Cu4AgZn5 (P4/mmm)
functional: DFT-r2SCAN
optical absorption per unit volume of a small spherical particle in water between 400 and 700 nm: 26 μm²/μm³
optical absorption per unit volume of a small spherical particle in water between 700 and 1350 nm: 0.48 μm²/μm³

In3MgPt12 (P4/mmm)
functional: DFT-r2SCAN
E_form: -0.48 eV atom⁻¹

AuBeCsS2 (Cmme)
functional: r2SCAN+rVV10
conduction-band effective mass: 0.42 m_e

BBa2InPd6 (R-3m)
functional: DFT-r2SCAN
DOS(EF): 0.41 per eV per atom

HfMnSi (P-62m)
functional: DFT-r2SCAN
Hf 5d projected DOS at the Fermi level (states/eV per Hf atom): 0.43
Mn 3d projected DOS at the Fermi level (states/eV per Mn atom): 0.37
Si 3p projected DOS at the Fermi level (states/eV per Si atom): 0.19

HgCdTe2 (Cm)
functional: r2SCAN+rVV10
hole eff. mass (b direction): 0.49 m_e
hole effective mass at 7° from the normal to the ab plane: 0.54 m_e
hole effective mass mh* at 7° from [100]: 0.59 m_e

MgS4TbTm (Imma)
functional: DFT-r2SCAN
shortest Mg–S bond length: 2.48 Å
shortest Tm–S bond length: 2.70 Å
shortest Tb–S bond length: 2.74 Å

Ag2La6O (P2_1/c)
functional: DFT-r2SCAN
DOS(EF): 0.85 per eV per atom